According to ωB97M-V//r2SCAN+rVV10, the reaction O-H* + O-WF5* → (O)2WF4* + HF (later ligand exchange; following O-H* + WF6 → O-WF5* + HF; the grafted W is bonded to one O of the surface) on α-Al2O3(0001), hydroxylated, 15.3 bridging OH groups/nm² (1.37 nm² cell) (remark: not checked against measurements) has an E_rxn to fully separated products of 0.36 eV, a ΔEr to the adsorbed product state, prior to desorption of -0.32 eV and an E_des (product) of 0.68 eV.